Compound & Symmetry & Case & Method & Result \\
\hline
HfGeO4 & Cmmm & - & SCAN & calculated smallest direct gap 1.952 eV \\
GeSi7 & No. 160 & -1.5% equibiaxial strain in (0001) & PET-OMAD-S (machine-learned potential) & volume 20 Å³ per atom \\
N4Ti3Zr & No. 12 & +3% equibiaxial strain in (010) & MACE-MPA-0 (machine-learned potential) & energy relative to the unstrained cell 23.53 meV/atom; mean in-plane stress, positive in tension 11.77 GPa \\
Al4C3 & No. 166 & in the unit cell of Ga4C3 & PBE & calculated smallest direct gap 1.918 eV \\